Q: What does PBEsol on HSE06 geometries give for a vanadium-on-B substitution in cubic BN (charge +1, spin 1/2, about D2d symmetry, nucleus: N with 3 B at 1.55 to 1.57 Å and 1 V at 1.79 Å, 1.79 Å from the atom with the most spin, mean of 4 alike) (remark: not a gapped ground state in this method)?
A: The isotropic part of the nitrogen-14 hyperfine tensor is -3.63 MHz, the dipolar hyperfine coupling T of ¹⁴N (A∥ = A_iso + 2T) is 0.75 MHz, the ¹⁴N nuclear quadrupole coupling constant is -1.29 MHz and the site spin magnetisation (Voronoi-cell integration) is 0.006 electrons.

Q: What does PBEsol on HSE06 geometries give for the complex formed by a B-on-Al substitution and a Ca-on-Al substitution (B_Al–Ca_Al) in AlN (charge +1, spin 1, about C1 symmetry, nucleus: N with 3 Al at 1.90 to 1.92 Å and 1 Ca at 2.25 Å, 3.15 Å from the atom with the most spin)?
A: The isotropic part of the nitrogen-14 hyperfine tensor is 6.98 MHz, the dipolar hyperfine coupling T of ¹⁴N (A∥ = A_iso + 2T) is 12.6 MHz, the ¹⁴N nuclear quadrupole coupling constant is 3.39 MHz and the site spin magnetisation (Voronoi-cell integration) is 0.539 electrons.

Q: What does DD-PBE0 on HSE06 geometries give for a Be-on-Ga substitution (Be_Ga) in GaN (charge 0, spin 1/2, about C3v symmetry, nucleus: N with 4 Ga at 1.95 Å, 2.99 Å from the atom with the most spin, mean of 3 alike)?
A: The isotropic part of the nitrogen-14 hyperfine tensor is 3.69 MHz, the dipolar hyperfine coupling T of ¹⁴N (A∥ = A_iso + 2T) is 2.66 MHz, the ¹⁴N nuclear quadrupole coupling constant is 0.23 MHz and the site spin magnetisation (Voronoi-cell integration) is 0.046 electrons.